{"compound": "ordered Si0.5Ge0.2Sn0.3", "space_group": "R3m, #160", "system": "-4.5% isotropic strain within the (0001) plane", "method": "PBEsol", "atomic volume [Å3/atom]": 23}